DFT results

## bixbyite In2O3 [Ia-3], interstitial N, charge +2, spin 1/2, about C1 symmetry, nucleus: In with 5 O at 2.11 to 2.16 Å, 3.28 Å from the atom with the most spin
PBEsol on HSE06 geometries results
quadrupole coupling eQVzz/h of ¹¹⁵In: 228 MHz
net spin on the atom (in its Voronoi cell): 0.009 electrons